DFT-r2SCAN gives AlGaS3 (space group No. 12) (remark: doubtful: it includes the strain energy of another functional's geometry) a heat of formation of -0.93 eV atom⁻¹. PET-OMat-S (machine-learned potential) predicts that TaCrN2 (space group No. 174) has a heat of formation of -0.71 eV atom⁻¹. PW91 predicts that AgBiSe2 (space group P4/mmm) has a heat of formation of -0.17 eV atom⁻¹. When AgBiSe2 (P-3m1) is measured, the formation enthalpy is -94.1 kJ/mol (298 K, EMF). DFT-PBEsol predicts that ZrVTi2Ge2Si6 (space group No. 5) has a heat of formation of -0.58 eV atom⁻¹.